Calculated properties

According to DFT-PBE, InGaAlSb3 (P3m1, No. 156) (uniaxially strained by +2.4% along [11-20]) has a strain energy of 3.375 meV atom⁻¹ and a σ_uniaxial (tensile > 0) of 1.422 GPa.
According to CHGNet 0.3.0 (machine-learned potential), lacunar spinel V4GaS8 (F-43m, No. 216) (uniaxially strained by -1.2% along [001]) has a strain energy of 0.325 meV atom⁻¹ and a σ_uniaxial (tensile > 0) of -0.469 GPa.
According to PET-OMAD-S (machine-learned potential), ordered Si0.5Sn0.5 (Cm, No. 8) (+4.5% [100]/[010] shear strain) has a strain energy of 4.690 meV atom⁻¹ and a τ_shear of 1.230 GPa.
At the PET-OMat-S (machine-learned potential) level, FeCoB2 (Amm2, No. 38) (+4.5% [001]/[100] shear strain) shows a strain energy of 9.467 meV atom⁻¹ and a τ_shear of 8.581 GPa.
According to PET-OMat-S (machine-learned potential), MnFe3 (P4/mmm, No. 123) ((100) plane strained biaxially by +3%, remaining dimensions unchanged) has a strain energy of 23.08 meV atom⁻¹ and an average of the two in-plane principal stresses (tension taken as positive) of 10.55 GPa.
At the PET-OMat-S (machine-learned potential) level, ordered Ta0.25Nb0.75Co2 (R3m, No. 160) (-2% biaxial strain parallel to (0001)) shows a strain energy of 14.39 meV atom⁻¹ and an average of the two in-plane principal stresses (tension taken as positive) of -9.366 GPa.
At the SevenNet-l3i5 (machine-learned potential) level, HfZr2TiO8 (I-4, No. 82) (+1% biaxial strain parallel to (110)) shows a strain energy of -1.108 meV atom⁻¹ and an average of the two in-plane principal stresses (tension taken as positive) of -0.817 GPa.
At the DFT-PBEsol level, SnSi5C6 (P3m1, No. 156) ((10-10) plane strained biaxially by -3.6%, remaining dimensions unchanged) shows a strain energy of 51.82 meV atom⁻¹ and an average of the two in-plane principal stresses (tension taken as positive) of -21.90 GPa.
At the PET-OMat-S (machine-learned potential) level, Pt3NiSi4 (Pm, No. 6) (+1% biaxial strain parallel to (010)) shows a strain energy of 1.626 meV atom⁻¹ and an average of the two in-plane principal stresses (tension taken as positive) of 1.765 GPa.
According to PBE+D3(BJ), 1T-HfSe2 (P-3m1) (-1% biaxial strain in the (0001) plane) has a strain energy of 2.284 meV atom⁻¹ and an average of the two in-plane principal stresses (tension taken as positive) of -1.480 GPa.
According to rigid-ion Morse (force field), Li8GeO6 (P63cm) (+1.5% uniaxial strain along [1-100]) has a strain energy of 0.667 meV atom⁻¹ and a σ_uniaxial (tensile > 0) of 1.438 GPa.
According to PET-MAD-S 1.6 (machine-learned potential), cubic perovskite SrNbO3 (-1% biaxial strain parallel to (001)) has a strain energy of 3.418 meV atom⁻¹ and an average of the two in-plane principal stresses (tension taken as positive) of -4.244 GPa.
At the PW91 level, a sheet of HfSSe (+2.4% biaxial strain in its plane) shows a strain energy of 11.81 meV atom⁻¹ and a mean normal membrane stress (tension positive) of 1.949 N/m.
At the PET-OMat-S (machine-learned potential) level, Sr2NbTiO6 (P4/mmm, No. 123) (+2.25% [110]/[001] shear strain) shows a strain energy of 1.632 meV atom⁻¹ and a τ_shear of 1.770 GPa.
At the SevenNet-0 (machine-learned potential) level, a 2D sheet of InGaSSe (under an in-plane biaxial strain of -0.75%) shows a strain energy of 0.804 meV atom⁻¹ and a mean normal membrane stress (tension positive) of -0.548 N/m.
At the MACE-MPA-0 (machine-learned potential) level, Mo3CrN4 (P-3m1, No. 164) (uniaxially strained by -0.8% along [1-100]) shows a strain energy of 0.954 meV atom⁻¹ and a σ_uniaxial (tensile > 0) of -3.991 GPa.